First-principles data

Formula, Case, Method, Remark, Result
neutral Li atom interacting with a neutral Zn atom in vacuum, "lowest state found, referenced to the free atoms", scalar-relativistic Hartree-Fock, not checked against measurements, interaction potential at an internuclear distance of 2.2 Å 0.731 eV; interaction potential at an internuclear distance of 2.4 Å 0.395 eV; interaction potential at an internuclear distance of 2.6 Å 0.212 eV
neutral H atom interacting with a neutral Ge atom in vacuum, "lowest state found, referenced to the free atoms", scalar-relativistic CCSD(T), not checked against measurements, interaction potential at an internuclear distance of 0.25 Å 421.0 eV; interaction potential at an internuclear distance of 0.3 Å 272.5 eV; interaction potential at an internuclear distance of 0.35 Å 185.1 eV; interaction potential at an internuclear distance of 0.4 Å 131.1 eV; interaction potential at an internuclear distance of 0.45 Å 96.19 eV; interaction potential at an internuclear distance of 0.5 Å 72.49 eV
neutral Sc atom interacting with a neutral Bi atom in vacuum, "lowest state found, referenced to the free atoms", scalar-relativistic MP2, not checked against measurements, interaction potential at an internuclear distance of 1 Å 201.6 eV
neutral Nb atom interacting with a neutral I atom in vacuum, "lowest state found, referenced to the free atoms", scalar-relativistic r2SCAN, not checked against measurements, interaction potential at an internuclear distance of 2.4 Å -2.968 eV
neutral O atom interacting with a neutral S atom in vacuum, "lowest state found, referenced to the free atoms", scalar-relativistic LDA, not checked against measurements, interaction potential at an internuclear distance of 0.35 Å 858.3 eV; interaction potential at an internuclear distance of 0.4 Å 609.6 eV; interaction potential at an internuclear distance of 0.45 Å 448.0 eV; interaction potential at an internuclear distance of 0.5 Å 339.9 eV; interaction potential at an internuclear distance of 0.6 Å 209.4 eV; interaction potential at an internuclear distance of 0.7 Å 120.8 eV
neutral Pd atom interacting with a neutral I atom in vacuum, "lowest state found, referenced to the free atoms", scalar-relativistic Hartree-Fock, not checked against measurements, interaction potential at an internuclear distance of 0.35 Å 9109.5 eV; interaction potential at an internuclear distance of 0.4 Å 6314.6 eV; interaction potential at an internuclear distance of 0.45 Å 4581.2 eV; interaction potential at an internuclear distance of 0.5 Å 3413.7 eV; interaction potential at an internuclear distance of 0.6 Å 1946.9 eV; interaction potential at an internuclear distance of 0.7 Å 1129.1 eV
neutral Ne atom interacting with a neutral Te atom in vacuum, "lowest state found, referenced to the free atoms", scalar-relativistic r2SCAN, not checked against measurements, interaction potential at an internuclear distance of 1.1 Å 55.53 eV; interaction potential at an internuclear distance of 1.2 Å 35.06 eV; interaction potential at an internuclear distance of 1.3 Å 22.52 eV; interaction potential at an internuclear distance of 1.4 Å 14.75 eV; interaction potential at an internuclear distance of 1.5 Å 9.892 eV; interaction potential at an internuclear distance of 1.6 Å 6.815 eV
an isolated pair of neutral H and Al atoms, "lowest electronic state found, relative to the separate atoms", scalar-relativistic ωB97M-V, not checked against measurements, interaction potential at an internuclear distance of 0.05 Å 2741.2 eV; interaction potential at an internuclear distance of 0.07 Å 1769.1 eV; interaction potential at an internuclear distance of 0.1 Å 1072.7 eV; interaction potential at an internuclear distance of 0.125 Å 762.3 eV; interaction potential at an internuclear distance of 0.15 Å 564.2 eV; interaction potential at an internuclear distance of 0.2 Å 335.5 eV